{"compound": "Zn2SnGeAs4", "space_group": "I-4", "system": "(100) surface, 8.6 Å film", "method": "r²SCAN", "E_vac − E_CBM [eV]": 4.8}